DFT results

compound; space group; case; method; remark; result
PdAgAu4; C2/m; -; r²SCAN; elastically unstable; "elastic constant C11 222 GPa; elastic constant C12 107 GPa; elastic constant C13 119 GPa; elastic constant C22 224 GPa; elastic constant C23 96.6 GPa; elastic constant C33 227 GPa"
Rb3OsCl8; P6_3mc; Mössbauer signal from 189Os nuclei; r²SCAN+rVV10; -; Os isomer shift relative to a ¹⁸⁹Ir source 0.27 mm/s
La3P2Se; Immm; -; r²SCAN+rVV10; -; calculated bandgap 0.00 eV
C4H8F2O6Pb2S2; C2/c; -; r²SCAN+rVV10; -; "ratio of bulk to shear moduli (K/G) 3.17; longitudinal sound velocity 3.72 km/s; S-wave velocity V_S 1.75 km/s; mean acoustic wave velocity 1.97 km/s; T_Debye 265 K; minimum lattice thermal conductivity κ_min 0.82 W m⁻¹ K⁻¹"